Calculated properties

4H-silicon carbide (space group P63mc), interstitial P atom (P_i), in the most stable geometry along its diffusion pathway; DFT (r2SCAN) (remark: a rival form or path lies close; not checked against measurements); lowest principal value of the defect elastic dipole, q = +3, Fermi energy at the valence-band maximum (expansion positive) 26.5 eV; intermediate principal component of the defect elastic dipole in charge state +3, Fermi energy at the valence-band maximum, positive for a defect that expands the host 33.2 eV; maximum eigenvalue of the elastic dipole tensor Pij for q = +3 and EF = E_VBM (positive = expansive) 44.3 eV